Computed values

Calculations on a surface Ti atom (bonded to 5 O, and to Cl of the adsorbate; 0.8 Å below the adsorbate-free surface's top heavy atom; one of 3 alike) beside intact adsorbed ZrCl4 on clean anatase TiO2(101) surface (adsorbate coverage of 0.86 per nm²) with PBEsol ΔSCF on r2SCAN+rVV10 geometries (remark: its lab check passed, but had no case like this; its calibration, in a metal, may not carry over; less sure, as electrons probably drifted into a level that the hole pulls down; less sure for a transition metal in a compound) yield a Ti 2p3/2 binding energy (referenced to the vacuum level of the adsorbate-free surface, calibrated to one measured line) of 462.95 eV.